CuV2O6 [P-1] by r2SCAN+U, with HSE06's ε∞ → max. Gamma-point phonon frequency (incl. LO/TO splitting) 1018 cm-1, maximum refractive index n over all polarization directions 2.18
GeV3O9 [P4/ncc, No. 130] by r2SCAN+U, with HSE06's ε∞ → max. Gamma-point phonon frequency (incl. LO/TO splitting) 1069 cm-1, maximum refractive index n over all polarization directions 1.92
Ca5V3O13 [P6_3/m, No. 176] by r2SCAN, with HSE06's ε∞ → max. Gamma-point phonon frequency (incl. LO/TO splitting) 949 cm-1, width of the negative-permittivity region between 770 and 1250 cm⁻¹ 95.8 cm-1
melilite-type K2CoV2O7 by r2SCAN+U, with HSE06's ε∞ → max. Gamma-point phonon frequency (incl. LO/TO splitting) 987 cm-1
Ca5CuO6 [C2/m, No. 12] by r2SCAN+U, with HSE06's ε∞ → max. Gamma-point phonon frequency (incl. LO/TO splitting) 609 cm-1, Δn(0) 1.43
GdFeO3-type YVO3 by r2SCAN+U, with HSE06's ε∞ → max. Gamma-point phonon frequency (incl. LO/TO splitting) 710 cm-1
LiLa2FeO6 [R-3, No. 148] by r2SCAN, with HSE06's ε∞ → max. Gamma-point phonon frequency (incl. LO/TO splitting) 702 cm-1, Δn(0) 0.702
Sr2CoGe2O7 [P-421m] by r2SCAN+U, with HSE06's ε∞ → max. Gamma-point phonon frequency (incl. LO/TO splitting) 863 cm-1